compound, space group, theory, remark, result, measured
cubic ClTl, #221, r²SCAN+D4, -, frequency of the q = 0 transverse optical mode 49.3 1/cm, zone-centre TO phonon = 63.7 cm⁻¹ (table mostly at 300 K)
trigonal F6Rb2Zr, #164, HSE06+D3, the highest polar mode's, frequency of the q = 0 transverse optical mode 504 1/cm, -
cubic CaF2, #225, HSE06 hybrid DFT, -, frequency of the q = 0 transverse optical mode 245 1/cm, "zone-centre TO phonon = 257 cm⁻¹ (fluorite, F1u mode, infrared)"
zinc-blende CdTe, F-43m, DFT-LDA, -, frequency of the q = 0 transverse optical mode 148 1/cm, "zone-centre TO phonon = 140 cm⁻¹ (single crystal, 293 K, polished on pitch, infrared reflectivity)"
rock salt BaO, #225, rev-vdW-DF2, -, frequency of the q = 0 transverse optical mode 101 1/cm, zone-centre TO phonon = 132 cm⁻¹ (cubic)
ordered chalcopyrite P2SnZn, -, HSE06+D3, the highest polar mode's, frequency of the q = 0 transverse optical mode 379 1/cm, -
KTaO3, Pm-3m, BLYP, the highest polar mode's, frequency of the q = 0 transverse optical mode 493 1/cm, -
B1 MgS, -, r²SCAN+rVV10, -, frequency of the q = 0 transverse optical mode 244 1/cm, zone-centre TO phonon = 237 cm⁻¹ (NaCl type)
cubic F2Sr, #225, SCAN, -, frequency of the q = 0 transverse optical mode 239 1/cm, "zone-centre TO phonon = 219 cm⁻¹ (fluorite, 298 K)"
CdSiP2, I-42d, HSE06+D3, the highest polar mode's, frequency of the q = 0 transverse optical mode 516 1/cm, -
rock salt CaS, -, DFT (PBEsol), -, frequency of the q = 0 transverse optical mode 230 1/cm, zone-centre TO phonon = 229 cm⁻¹
fluorite EuF2, -, r2SCAN meta-GGA, -, frequency of the q = 0 transverse optical mode 186 1/cm, "zone-centre TO phonon = 194 cm⁻¹ (fluorite, infrared-active F1u mode)"
rhombohedral CrO6Sc3, #148, r²SCAN+D3, the highest polar mode's, frequency of the q = 0 transverse optical mode 640 1/cm, -
orthorhombic K3S4Sb, -, r2SCAN meta-GGA, the highest polar mode's, frequency of the q = 0 transverse optical mode 374 1/cm, -
galena (PbS), #225, DFT (PBE), -, frequency of the q = 0 transverse optical mode 42.4 1/cm, zone-centre TO phonon = 8.2 meV (far-infrared reflection)
zinc blende AlP, -, HSE06+D3, -, frequency of the q = 0 transverse optical mode 460 1/cm, zone-centre TO phonon = 54.6 meV (300 K)
LaVO4, P21/c, B3LYP, the highest polar mode's, frequency of the q = 0 transverse optical mode 886 1/cm, -
B1 CrN, -, "PET-OMat, harmonic, on a structure that the potential relaxed and DFT didn't", -, frequency of the q = 0 transverse optical mode 190 1/cm, -
wurtzite AlN, #186, PBE+D3, the highest polar mode's, frequency of the q = 0 transverse optical mode 668 1/cm, "zone-centre TO phonon = 667 cm⁻¹ (wurtzite, E1, Raman scattering)"
orthorhombic K4Nb6O17, #33, DFT (PBEsol), the highest polar mode's, frequency of the q = 0 transverse optical mode 902 1/cm, -
cubic Cu3N, -, HSE06+D3, the highest polar mode's, frequency of the q = 0 transverse optical mode 709 1/cm, -
cubic ILi, #225, "PET-MAD, harmonic, on a structure that the potential relaxed and DFT didn't", -, frequency of the q = 0 transverse optical mode 131 1/cm, zone-centre TO phonon = 144 cm⁻¹ (NaCl structure)
LiNiPO4, Pnma, r²SCAN+D4, the highest polar mode's, frequency of the q = 0 transverse optical mode 1138 1/cm, -
tetragonal Na3PS4, #114, HSE06 hybrid DFT, the highest polar mode's, frequency of the q = 0 transverse optical mode 576 1/cm, -
rock salt CaSe, #225, PBE+D3, -, frequency of the q = 0 transverse optical mode 186 1/cm, zone-centre TO phonon = 168 cm⁻¹
zinc-blende InP, F-43m, "PET-OMAD, harmonic, on a structure that the potential relaxed and DFT didn't", -, frequency of the q = 0 transverse optical mode 295 1/cm, "zone-centre TO phonon = 307 cm⁻¹ (ZnS structure, infrared reflectivity oscillator fit)"
rock salt BrRb, -, rVV10, -, frequency of the q = 0 transverse optical mode 95.9 1/cm, zone-centre TO phonon = 90 cm⁻¹ (far-infrared spectroscopy)
zircon-type LuO4V, -, r2SCAN meta-GGA, the highest polar mode's, frequency of the q = 0 transverse optical mode 833 1/cm, -
cubic O7P2Si, #205, r²SCANh, the highest polar mode's, frequency of the q = 0 transverse optical mode 1238 1/cm, -
alpha-Ge, -, vdW-DF-cx, -, frequency of the q = 0 transverse optical mode 286 1/cm; longitudinal optical phonon frequency at the Γ point 286 1/cm, "zone-centre TO phonon = 298 cm⁻¹ (diamond, 300 K, Raman), zone-centre LO phonon = 300 cm⁻¹ (cubic)"
rock-salt YbS, Fm-3m, optB86b-vdW, -, frequency of the q = 0 transverse optical mode 232 1/cm, zone-centre TO phonon = 199 cm⁻¹ (IR)
monoclinic Ba2CuO6Te, #12, DFT-LDA, the highest polar mode's, frequency of the q = 0 transverse optical mode 670 1/cm, -